First-principles data

| formula | space group | theory | result |
|---|---|---|---|
| Sc$_2$Zr$_2$Zn | I4/mmm, tetragonal | DFT-r2SCAN | net spin moment 0.00 μB per atom |
| tetragonal rubidium potassium cadmium bromide RbK2CdBr5 | I4/mcm | r2SCAN+rVV10 | in-plane (ab) hole effective mass 3.3 m₀; c-axis hole mass m$_h$,c 5.2 m₀ |
| CaRuGe$_2$ | P2$_1$/m, monoclinic | DFT-r2SCAN | colour parameter L* 72; CIELAB a* (+ red, − green) -1; colour coordinate b* -2; C*$_{ab}$ 2 |
| NbV2Al | P4/mmm | DFT-r2SCAN | absorptive part ε$_2$ of the interband dielectric function averaged from 800 to 2500 nm 29 |